First-principles data

Within r2SCAN ΔSCF, an In atom (with a share of the trapped electrons; neighbours O at 2.17, 2.20 and 2.20 Å; nearest metal Zn at 2.54 Å; 2.87 Å from the defect) at an O vacancy (charge 0; the missing O was bonded to 2 In, 1 Ga and 1 Zn; nearest metals Ga at 2.0 Å, Zn at 2.5 Å, In at 2.6 Å, In at 2.9 Å and Zn at 3.3 Å) in amorphous InGaZnO4 of low density (4.75 g/cm³) (remark: not checked against measurements; a learned potential made the glass) is found to have a XPS chemical shift ΔEb of the In 3d level relative to its mean in the defect-free film of -0.29 eV.
An In atom (with a share of the trapped electrons; neighbours O at 2.15, 2.23, 2.24, 2.36 and 2.36 Å; nearest metal In at 2.85 Å; 3.03 Å from the defect) at interstitial H (charge -1; as a hydroxyl; nearest metals In at 2.2 Å, In at 2.4 Å, In at 2.5 Å, In at 3.0 Å and In at 3.4 Å) in amorphous In2O3 was studied in HSE06 ΔSCF on r2SCAN geometries (remark: not checked against measurements; a learned potential made the glass; it may ionize in a larger cell; metals trap two of the electrons, and in HSE06 such forms are almost never as stable as charge +1; without the cell's charged background, about 0.2 eV higher per unit of positive charge), where its XPS chemical shift ΔEb of the In 3d level relative to its mean in the defect-free film equals -0.17 eV.